First-principles data

[r2SCAN] Li2HfAl9 (space group P4/mmm): resistivity × MFP, worst axis = 19.7 ×10⁻¹⁶ Ω m²
[r²SCAN+rVV10] La6Mg2ON (space group Fm-3m) (remark: metallic, and in good metals electrons carry most of the heat): Pugh's ratio B/G = 1.64, vl = 4.39 km s⁻¹, transverse speed of sound = 2.54 km s⁻¹, average sound velocity = 2.82 km s⁻¹, Debye temperature θD = 280 K, minimum lattice thermal conductivity κ_min = 0.59 W/mK
[HSE06] RbPrHgSe3 (space group No. 63) (remark: 4f levels left out): calculated band gap Eg = 2.14 eV
[r2SCAN] Na2PdO3 (space group C2/m): Pugh's ratio B/G = 1.69, vl = 6.16 km s⁻¹, transverse speed of sound = 3.54 km s⁻¹, average sound velocity = 3.93 km s⁻¹, Debye temperature θD = 526 K, minimum lattice thermal conductivity κ_min = 1.5 W/mK
[r2SCAN] TaV (space group P63/mmc): modulus of elasticity in shear = 65.8 GPa, E = 179 GPa, Poisson ratio (ν) = 0.36, ρ = 12.2 g/cc, inverse volume compressibility = 209 GPa, universal anisotropic index = 0.13
[r2SCAN] BaLaNi2Ge4 (space group No. 38): real part of the dielectric constant at a wavelength of 633 nm = 3.0, imaginary permittivity ε″ at 633 nm = 13
[r2SCAN] Ni6Si5 (space group P21/m): stiffness matrix element C46 = -4.3 GPa
[r²SCAN+rVV10] C8H15Cl3N2O4 (space group No. 4): density of states effective mass for electrons = 11 mₑ, electron effective density of states (Nc) at room temperature = 9.1e+20 cm^-3, energy offset of the second conduction band from the first = 0.00 eV, hole effective mass = 12 mₑ, m*_DOS,h = 14 mₑ, effective valence band density of states (300 K) = 1.4e+21 cm^-3